First-principles data

r²SCAN, harmonic gives LaTlSe$_2$ (space group R-3m) (element: Tl) an RMS displacement of Tl along one axis at 298 K (r2SCAN) of 0.166 Å.